First-principles data

compound; case; theory; remark; result
structurally rearranged amorphous Si3N4 surface bearing NH2 and NH groups; one impact of a neutral 15 eV Ar atom, θ = 0° from the surface normal, impact parameter b = 1.12 Å (N, depth 4.2 Å) and 0.41 Å (Si, depth 5.2 Å), T_slab = 0 K, depth = 0 at the topmost host atom, negative above; r2SCAN molecular dynamics; "the total energy wasn't well conserved; one trajectory, not a mean; a learned potential made the glass"; "kinetic energy of the impinging particle at a simulation time of 1.3 fs 15.01 eV; kinetic energy of the impinging particle at a simulation time of 8.8 fs 14.96 eV; kinetic energy of the impinging particle at a simulation time of 16.3 fs 14.79 eV; kinetic energy of the impinging particle at a simulation time of 23.8 fs 14.51 eV; kinetic energy of the impinging particle at a simulation time of 31.3 fs 14.22 eV; kinetic energy of the impinging particle at a simulation time of 38.8 fs 13.31 eV"
graphite (0001); one impact of a neutral 5 eV Ar atom, incident axis tilted 60° from the surface normal, two top-layer C atoms 1.79 and 1.37 Å off axis, slab T = 0 K, at the time step of largest force on the projectile; r2SCAN molecular dynamics; "the total energy wasn't well conserved; one trajectory, not a mean"; kinetic energy (KE) of the impinging particle 3.71 eV